Simulation summary

borophosphosilicate glass with three B and two P to 14 Si (modelled as Si28B6P4O75), reaction P=O + NH3 → P(NH2)-OH of one molecule with one P=O bond, at one 1.45 Å bond picked for a low transition state, with the attacked P bonded to O at 1.45, O at 1.56, O at 1.57 and O at 1.58 Å, and the double bond's O to P at 1.45 Å, the 2nd of 2 such, before the molecule comes
functional: r²SCAN+rVV10
remark: the glass is a bond-switching model
Bader effective charge of the P being attacked: 3.76 e
q_Bader(double-bond O): -1.46 e

hydroxylated ZrO2(-111) in the monoclinic phase, with 4.5 bridging OH/nm², reaction O-H* + Mo(NMe2)4 → O-Mo(NMe2)3* + HNMe2 (Mo(NMe2)4 = tetrakis(dimethylamido)molybdenum), at a gas pressure of 10 Pa, in a 1.33 nm² simulation cell
functional: transition-state theory on HSE06-D3(BJ)//r²SCAN+rVV10
remark: r2SCAN+rVV10 missed its lab check on sticking probabilities; a lower path may exist; its electronic state is in doubt
decadic logarithm of the reaction probability per incident molecule at 250 °C: -0.8

isolated neutral Mg–Ga atom pair, lowest electronic state found, interaction energy divided by the bare nuclear Coulomb repulsion
functional: scalar-relativistic r²SCAN
remark: not checked against measurements
Coulomb screening function at an internuclear distance of 0.5 Å: 0.0692
Coulomb screening function at an internuclear distance of 0.6 Å: 0.0486
Coulomb screening function at an internuclear distance of 0.7 Å: 0.0344
Coulomb screening function at an internuclear distance of 0.8 Å: 0.0234
Coulomb screening function at an internuclear distance of 0.9 Å: 0.0160
Coulomb screening function at an internuclear distance of 1 Å: 0.0112

gas-phase reaction CH3N(CH3)CH2CH2NCH2 → HN(CH3)2 + CH2CHNCH2
functional: r²SCAN+rVV10//PBE0-D3(BJ)
remark: not checked against measurements
reaction enthalpy at 298 K: 64.1 kJ mol⁻¹

Cu(111) (clean surface), tricarbonyl(trimethylenemethane)ruthenium adsorbed on a full inhibitor layer of hexafluoroacetylacetone (enol) (bound by Hhfac → C5HO2F6* + ½ H2; 2.7 per nm²), slab cell with a surface area of 1.48 nm²
functional: r²SCAN+rVV10
remark: not checked against measurements
E_ads of the molecule (negative = bound): -0.47 eV

quartz (silica) (space group P3_221), C dopant on an O site, charge 0, spin 1, about C1 symmetry, nucleus: Si with 3 O at 1.61 to 1.62 Å and 1 C at 1.79 Å, 1.79 Å from the atom with the most spin, the higher in isotropic coupling's size of 2 such
functional: r²SCAN on HSE06 geometries
net unpaired spin inside the atomic Voronoi polyhedron: 0.036 electrons

the gas-phase dissociative ionization e⁻ + SbMe2(NHMe) → SbMe2⁺ + NHMe + 2 e⁻
functional: CCSD(T)//ωB97X-D3(BJ)
remark: not checked against measurements
0 K thermochemical threshold energy: 10.03 eV

single N-for-O substitution in a low-density model of amorphous InGaZnO4 at 5.53 g/cm³, O site with d(O–Zn) = 1.98 Å and d(O–In) = 2.15, 2.40, 2.40 Å in the defect-free cell, ε_F at CBM, μ = ½E(N2) and ½E(O2)
functional: HISS
remark: a learned potential made the glass; not checked against measurements, and a related check on crystals missed; one site in one model
energy required to form the defect in charge state +1: 4.94 eV
energy required to form the defect in charge state -1: 3.91 eV

[In(H2PO4)(H2O)5]²⁺(aq), octahedral, singlet, ligand bound by 1 phosphoryl O, protonated at phosphoryl O ×2; ligand, in any protonation state: phosphate
functional: B3LYP-D4/C-PCM with no outer waters
highest harmonic frequency: 3794 cm-1

the reaction CHCHO* → CHCO* + H* on Mo(111)
functional: rev-vdW-DF2
remark: this method missed its lab check
forward barrier E_a,fwd, referenced to the adsorbed reactant: 0.45 eV

W(110) (clean surface), reaction Mo(NtBu)2(NMe2)2 → Mo(NtBu)2(NMe2)* + NMe2* (Mo(NtBu)2(NMe2)2 = bis(tert-butylimido)bis(dimethylamido)molybdenum) at a full inhibitor layer of butanethiol (bound by BuSH → C4H9* + S* + ½ H2; 2.7 per nm²), less one molecule per cell,, slab cell with a surface area of 1.48 nm²
functional: r²SCAN+rVV10
remark: not checked against measurements
ΔE‡ relative to the separated reactants: -0.56 eV
E_TS − E_IS, with the adsorbed state as initial state (IS): 0.52 eV
transition-state energy difference between the inhibited and uninhibited surfaces (inhibited − uninhibited, each at its best site): 4.88 eV
adsorbed-product state energy with respect to the isolated reactants: -0.69 eV

dissociation of adsorbed CH3CH(CH3)C(CH3)CH3 into adsorbed CH3C(CH3)C(CH3)CH3 and H on Ru(0001)
functional: r²SCAN+rVV10//rev-vdW-DF2
remark: not checked against measurements
reaction energy with each species adsorbed separately: -0.60 eV

Ir(cyclo[CH2CHCHCHCHCH])(EtCp) adsorbed on Ir(211)
functional: optB88-vdW//rev-vdW-DF2
remark: the same calculation in rev-vdW-DF2 missed its lab check
E_form (ref. Ir(s), CH4(g), H2(g)): 8.85 eV

4H-silicon carbide, Mg dopant on a C site, 4H, C k site, neutral charge state, off-site Mg (interstitial–vacancy-like), defect concentration 1×10²⁰ cm⁻³, directionally averaged
functional: PBEsol (partly with r²SCAN force constants) + T-matrix and Boltzmann transport
remark: the same calculation in r2SCAN missed its lab check; from a small supercell, whose images affect the defect strongly
lattice thermal conductivity κ_L at 300 K for a boundary mean free path of 20 nm: 19.7 W/(m·K)
lattice thermal conductivity κ_L at 300 K for a boundary mean free path of 100 nm: 36.0 W/(m·K)
lattice thermal conductivity κ_L at 300 K for a boundary mean free path of 1000 nm: 62.7 W/(m·K)

exit-channel complex of the gas-phase InF3 + AlH(CH3)2 → InHF2 + Al(CH3)2F ligand exchange, multiplicity: singlet
functional: ωB97X-D3(BJ)
separation of the aluminum and fluorine atoms between which the reaction forms a bond: 1.82 Å
Mayer bond order of the Al–F bond formed in the reaction: 0.62

HF* dissociation to F* and H* on the Co/Si-terminated CoSi(100) surface
functional: r²SCAN+rVV10//rev-vdW-DF2
remark: not checked against measurements; the slab's lower magnetic state isn't used
reaction energy with each species adsorbed separately: -1.16 eV